Within DFT-PBE, orthorhombic intermetallic Ba$_2$PtGa (Amm2, no. 38) is found to have a magnetic moment of 0.00 μ_B/atom.
tetragonal intermetallic Li$_2$Pd$_5$Pb (P4/mmm, no. 123) was studied in DFT-r2SCAN, where its magnetic moment equals 0.00 μ_B/atom.
tetragonal LiCeNS (P4/nmm, no. 129) was studied in r2SCAN+rVV10, where its magnetic moment equals 0.00 μ_B/atom.
AuC4N3 (P21/m) was studied in r2SCAN+D4, where its magnetic moment equals 0.00 μ_B/atom.
GaAgTl2F6 (Fm-3m) was studied in DFT-r2SCAN, where its magnetic moment equals 0.00 μ_B/atom.
Within r2SCAN+rVV10, cubic K$_3$VO$_4$ (potassium vanadium oxide) (I-43m, no. 217) is found to have a magnetic moment of 0.00 μ_B/atom.
Within r2SCAN+U, tetragonal LiMnO$_2$ (lithium manganese oxide) (I4$_1$/amd, no. 141) is found to have a magnetic moment of 0.00 μ_B/atom.
orthorhombic AgMoO$_2$(AsO$_4$) (Pnma, no. 62) was studied in DFT-r2SCAN, where its magnetic moment equals 0.00 μ_B/atom.